DFT results

bare NiSi(010), in the setting Pnma, whose b is the shortest axis, surface Si atom (bonded to H, 4 Ni and Si; 0.1 Å above the adsorbate-free surface's top heavy atom) beside reacted SiH4 (split into SiH3 (on Ni and Si) and H (on Si)), coverage 0.89 per nm² by r²SCAN ΔSCF on r²SCAN+rVV10 geometries (remark: its lab check passed, but had no case like this; the thin slab distorts; the surface is metastable, as it has a lower form; other products may be lower) → Si 2p3/2 BE (vs. E_F, one-point calibration to experiment) 99.17 eV, Si 2p3/2 core-level shift with respect to the substrate line -0.40 eV, initial-state contribution to the Si 2p3/2 core-level shift relative to the substrate peak -0.49 eV, final-state (screening) contribution to the Si 2p3/2 binding energy shift from the substrate line 0.09 eV
Pca2₁ HfO2 with 3.12% Ba on cation sites, compensated by vacancies on 1.56% of O sites, (111) film at 0% biaxial strain, one quasi-random Hf31BaO63 cell, single domain, axis 1 the long one and 3 along the polarization as counted from fluorite by r²SCAN+rVV10 → clamped-ion term e33^(0) 0.58 C/m², e33 (internal-strain contribution) -2.02 C/m², clamped-ion elastic constant C33 439 GPa